Computed values

Formula; Symmetry; Case; Functional; Average carrier speed at the Fermi level [×10⁵ m/s]
monoclinic GaNiLa; No. 14; r2SCAN structure, axes a < b < c; DFT (r2SCAN); 3.02